| Formula | Symmetry | System | Functional | Computed largest eigenvalue gap in the neighborhood of the Fermi level [eV] | Computed occupied-unoccupied gap [eV] |
|---|---|---|---|---|---|
| ilmenite-type nickel titanium trioxide | - | - | AM05 | 0.668 | 0.668 |
| HgZnTe$_{2}$ | No. 160 | neutral tellurium-on-zinc antisite, 28-atom cell | r2SCANh | 1.250 | 1.250 |